Simulation summary

crystal; space group; functional; Voigt–Reuss–Hill shear modulus [GPa]; Young's modulus (Voigt–Reuss–Hill average) [GPa]; highest Gamma-point phonon wavenumber of the calculated cell [cm^-1]; E_mix (ref. CaPdRuGe2 and CaPdRuSi2, both I-4m2) [meV/atom]; Poisson's ratio (Voigt–Reuss–Hill average); longitudinal acoustic velocity (polycrystalline average) [km s⁻¹]
Ca2Pd2Ru2SiGe3; C2; PET-OMat-S (machine-learned potential); 53.38; 136.1; 338.7; -0.121; 0.274; 5.046